DFT results

TmRbO2 [R-3m, rhombohedral], (11-20) facet, 3.4 Å film | mBEEF | electron affinity: 2.64 eV
GaIn4PSb4 [Cm, monoclinic], (010) facet, 8.9 Å film | BEEF-vdW | electron affinity: 4.04 eV
In2S2Se, two-dimensional (2D) nanosheet | HSE06 | electron affinity: 5.71 eV
Mg3BN3 [P4/mmm], (110) surface, 10.9 Å film | BLYP | electron affinity: 2.84 eV
alpha-UO3 [P-3m1, trigonal], (10-10) facet, 13.0 Å film | PBEsol+U | electron affinity: 5.31 eV
Al2MgBa2As4 [C2/m, monoclinic], (010) facet, 4.0 Å film | LDA | electron affinity: 2.58 eV
Mo2Se3Te, neutral Se-on-Te antisite in a sheet, 36-atom cell | HSE06 (remark: doubtful) | electron affinity: 3.96 eV
BiInS [C2/m, monoclinic], two-dimensional (2D) nanosheet, 1 layer | r2SCAN+D3(BJ) | electron affinity: 3.37 eV
BiSb2GaSe6, two-dimensional (2D) nanosheet | PBEsol | electron affinity: 4.80 eV
CuScSrSeTe2 [Cmcm, orthorhombic], (110) facet, 4.0 Å film | TM | electron affinity: 3.92 eV
PtHf2Se4Te2, two-dimensional (2D) nanosheet | PBEsol (remark: doubtful) | electron affinity: 4.52 eV
Tl3Cs2Cl5 [C2/m, monoclinic], (100) facet, 6.7 Å film | HSE06 | electron affinity: 1.74 eV
SnCd2Pb2Se5 [R-3m, rhombohedral], (11-20) facet, 6.3 Å film | r2SCAN | electron affinity: 4.41 eV
Li6NCl3 [P-3m1, trigonal], (11-20) facet, 5.4 Å film | LDA | electron affinity: 1.89 eV
Zn2BaSb2 [P-3m1, trigonal], (11-20) facet, 9.1 Å film | optB88-vdW | electron affinity: 2.62 eV
ZnMg2S2Se [Cmc21, orthorhombic], (110) facet, 18.0 Å film | PBEsol | electron affinity: 3.59 eV